DFT results

At the PBEsol Born-Oppenheimer dynamics level, Tl knocked out of InP at −1.6% strain shows an atomic displacement threshold energy (Ed) of 8.35 eV.